| Crystal | Space group | Case | Functional | Remark | Result | experiment |
|---|---|---|---|---|---|---|
| orthorhombic Co4MgCaO8 | #38 | - | LDA | - | calculated density 5.904 g cm⁻³; mean nearest-neighbour (NN) spacing 1.899 angstrom; cell parameter a 9.293 angstrom; b 2.833 angstrom; cell parameter along the c axis 9.148 angstrom; average bond length from Ca to its 8 closest atoms 2.340 angstrom | - |
| 2H-MoTe2 | P63/mmc | sheet, 2 layers | LDA | - | E_vac − E_VBM 5.01 eV | MoTe2 (P63/mmc): ionisation energy = 4.9 eV ((0001) face, photoemission) |
| wurtzite InN | P63mc | (11-20) surface, 5.3 Å film | HSE06 | - | conduction band minimum below the vacuum level 4.58 eV | InN (P63mc): electron affinity = 5.8 eV (approximate) |
| AlGaF6 | P4/mmm | - | PBEsol | - | mixing energy relative to AlF3 and GaF3 in the Pm-3m structure 11.33 meV/atom | - |
| CoZnAsBr | R3m | (11-20) surface, 3.5 Å film | RPBE | - | electron work function 4.45 eV | - |
| D019 CdMg3 | - | neutral Mg-on-Cd antisite defect, supercell of 24 atoms | r²SCAN+D3(BJ) | - | DOS near EF (about ±0.4 eV) 0.310 states/eV per atom | - |
| cubic TiZrSr2O6 | #225 | - | SevenNet-l3i5 (machine-learned potential) | - | G_Hill 86.23 GPa; E_Hill 219.4 GPa; Poisson's ratio (Voigt–Reuss–Hill average) 0.272; polycrystalline longitudinal sound velocity 7.378 km s⁻¹; transverse acoustic velocity vT in polycrystalline form 4.128 km s⁻¹; θD^el 575.0 K | - |
| FeCoTe2 | - | Cu substituting for Fe in a sheet, under +0.75% of biaxial strain in its plane, 11.1% Cu | PBEsol | doubtful | per-atom area change ΔA/A0 0.000 % | - |
| trigonal ZnHgSeS | #156 | - | PET-OMAD-S (machine-learned potential) | - | G_Hill 20.63 GPa; E_Hill 55.35 GPa; elastic modulus C11 79.63 GPa; elastic modulus C12 43.91 GPa; elastic modulus C13 41.60 GPa; elastic modulus C33 117.0 GPa | - |
| 2H-SiC | P63mc | (10-10) surface, 13.3 Å film, hydrogen-capped | HSE06 | - | calculated energy band gap 3.57 eV | bulk SiC (2H, P63mc): band gap = 3.3 eV (298 K, indirect, approximate) |
| tetragonal SrTiO3 | I4/mcm | - | PBE | doubtful: it includes the strain energy of another functional's geometry | formation energy from the elements -3.13 eV/atom | SrTiO3 (Pm-3m): formation enthalpy = -1680.7 kJ/mol, or -3.4839 eV/atom (298 K) |
| orthorhombic chromium trioxide | #40 | N-on-O substitution (site 1 of 3), N doping level: 16.7% | PBE+D3(BJ) | doubtful | largest on-site spin moment 0.498 μ_B | - |
| rhombohedral HgPbTe2 | #160 | - | r²SCAN+D3(BJ) | - | cell parameter a 4.566 angstrom; cell parameter along the c axis 25.42 angstrom; calculated density 7.195 g cm⁻³; mean nearest-neighbour (NN) spacing 2.891 angstrom; mean interlayer d-spacing 8.473 angstrom | - |
| GaAlP2 | P-4m2 | Ge substituting for Ga, 1 in 8 | MACE-MPA-0 (machine-learned potential) | - | substitution energy E_sub 1.22 eV | - |
| In2TeS | - | sheet | WC | doubtful: it includes the strain energy of another functional's geometry | enthalpy of mixing from the two-dimensional end members InTe and InS of the same structure type 18.05 meV/atom | - |
| monoclinic arsenic triselenide | #12 | nanosheet, 4L | SCAN | - | E_vac − E_VBM 5.30 eV | - |
| full-Heusler GaMnCo2 | - | neutral Co-on-Ga antisite defect, supercell of 32 atoms | PBEsol | - | DOS near EF (about ±0.4 eV) 0.757 states/eV per atom; spin polarization around the Fermi energy 27.07 %; net magnetic moment of the simulation cell (spin only) 37.97 μ_B; largest on-site spin moment 2.657 μ_B | - |
| cubic Cd3ZnTe4 | #215 | - | PBEsol | - | volume 32.6 Å³ per atom | - |
| monoclinic Al3Ga2In3PN7 | #8 | - | PET-OMat-S (machine-learned potential) | - | polycrystalline longitudinal sound velocity 6.458 km s⁻¹; transverse acoustic velocity vT in polycrystalline form 3.527 km s⁻¹; θD^el 487.5 K | - |
| cubic ReCrCaSrO6 | #216 | - | PBE | doubtful | DOS near EF (about ±0.4 eV) 0.229 states/eV per atom; spin polarization around the Fermi energy -83.54 %; largest on-site spin moment 1.978 μ_B | - |
| carbon | - | N substitutional in a sheet, site fraction 1/32 | PBE+D3(BJ) | doubtful: the moment doesn't fit the electron count, so bands are partly filled on this k-mesh | net magnetic moment of the simulation cell (spin only) 0.536 μ_B; largest on-site spin moment 0.036 μ_B | - |
| triclinic AlGa4As4Sb | #1 | neutral interstitial H atom, 30-atom supercell, referenced to the pure elements | PBEsol | doubtful | energy of formation 1.31 eV | - |
| hexagonal Sn3Mg2O8 | #186 | neutral Mg vacancy (4-fold site), supercell of 26 atoms | PBE | - | net magnetic moment of the simulation cell (spin only) 2 μ_B; largest on-site spin moment 0.496 μ_B | - |
| ilmenite cobalt titanate(0001) slab | - | d_slab = 9.3 Å | SevenNet-0 (machine-learned potential) | - | specific surface energy 0.61 J/m2 | - |
| orthorhombic NbTiO4 | #65 | - | LDA | - | volume 10.7 Å³ per atom | - |
| scheelite-type strontium molybdate(001) slab | #88 | d_slab = 6.1 Å | PBE | - | E_vac − E_VBM 7.09 eV | - |
| rhombohedral Cd2SSe(11-20) slab | #160 | d_slab = 8.4 Å | HSE06@PBE | - | calculated energy band gap 2.37 eV | - |
| rock-salt BaTe | Fm-3m | - | PBEsol | - | formation energy from the elements -1.77 eV/atom | formation enthalpy = -1.397 eV/atom |
| rhombohedral Ta3Zr2(0001) slab | #166 | d_slab = 9.8 Å | RPBE | - | electron work function 2.91 eV | - |
| orthorhombic ReMo2WS8 | #25 | Fe-on-Mo substitution (site 2 of 2), site fraction 1/4 | PBE+D3(BJ) | - | cell parameter a 3.153 angstrom; b 11.91 angstrom; cell parameter along the c axis 5.444 angstrom; mean dopant-site bond length (CN = 6) 2.339 angstrom; relative change in mean atomic volume -1.024 % | - |
| orthorhombic Al4P2AsSb | #25 | - | PBE | - | reciprocal of the direction-averaged inverse hole effective mass 0.374 mₑ; G_Hill 39.62 GPa; E_Hill 99.63 GPa; highest phonon frequency at q = 0 for the cell used in the calculation 387.6 cm-1; Poisson's ratio (Voigt–Reuss–Hill average) 0.257; empirical Vickers hardness estimate 5.982 GPa | - |
| Ca2In2O5 | Ima2 | - | PBE | - | cell parameter a 15.23 angstrom; b 5.933 angstrom; cell parameter along the c axis 5.824 angstrom | - |